Simulation summary

[DFT-PBEsol] HfZrO4 in P-4m2, No. 115, neutral Hf vacancy defect (Vac_Hf), 24-atom cell, from the pure elements (remark: doubtful: it includes the strain energy of another functional's geometry): energy of formation = 16.8 eV
[DFT-PBE] PtNiS2 in R3m, No. 160, 2D sheet, 2 layers (remark: doubtful): workfunction = 5.2 eV
[DFT-PBEsol] (11-20)-oriented InGaSb2 surface in P3m1, No. 156, 8.9 Å film: electron affinity = 3.9 eV
[DFT-PBE] MgBe3O4 in Cm: polycrystalline shear wave velocity = 5.374 km s⁻¹, Debye temperature from elastic constants = 882.3 K
[optB88-vdW] Mo2As3P in Cm (remark: doubtful: it includes the strain energy of another functional's geometry): formation energy per atom = -0.3 eV/atom
[PBE+D3(BJ)] GaGeTe in R-3m, sheet, 1 layer: average nearest-neighbor distance = 2.522 angstrom, z_max − z_min of the atomic positions = 8.255 angstrom, lattice parameter a = 4.071 angstrom
[DFT-PBE] (010)-oriented PdSe2 surface in Pa-3, No. 205, 9.4 Å film: surface energy = 0.2 J m-2
[SevenNet-0+D3(BJ) (machine-learned potential)] InGaSe2 in R3m, sheet, 4 layers: cleavage energy E_cl = 0.3 J m-2
[DFT-PBE] pyrite-type MgTe2 (remark: doubtful: it includes the strain energy of another functional's geometry): formation energy per atom = -0.6 eV/atom
[rev-vdW-DF2] MoO3-II in P2_1/m, No. 11, 2D sheet, 1 layer: directional harmonic mean hole mass ⟨1/m_h*⟩⁻¹ = 1.201 m_e
[PBE+D4] BiSbS3 in Cm, No. 8: electron effective mass = 0.27 m_e
[DFT (LDA)] Al2PSb in R3m, (11-20) surface, 4.1 Å film (remark: doubtful: it includes the strain energy of another functional's geometry): surface energy = 0.6 J m-2